Computed values

According to r2SCAN+rVV10, Li<sub>3</sub>AgGe in Cmcm has a plasma frequency for light polarized along a of 5.92 eV, a b-axis plasma frequency of 3.57 eV, a Drude plasma frequency for E ∥ c of 4.74 eV and a plasma frequency maximized over polarization directions of 5.92 eV. At the r2SCAN+rVV10 level, the (210) face of orthorhombic magnesium germanium nitride in Pna2<sub>1</sub> shows an E<sub>surf</sub> of 2.19 J/m2.